HSE06 predicts that potassium-site barium in KNaSr2Cl6 (R3) (1-in-4 replacement) has a calculated widest gap near the Fermi level of 6.109 eV and a calculated gap between filled and empty levels of 0.000 eV.
r2SCAN gives selenium-site sulfur in YBiSe (P4/nmm) (x_S = 25%) a lattice constant a of 4.260 Å, a lattice constant c of 8.873 Å, a mean distance from the doped site to its 5 nearest neighbours of 3.006 Å and a change in volume per atom of -0.909 %.
HSE06 gives Ba4BiP (P4/mmm) a density of states within about 0.4 eV of the Fermi level of 0.488 states/eV per atom.
LDA predicts that Li2H6PtO6 (P-3) has a calculated smallest direct gap of 2.638 eV.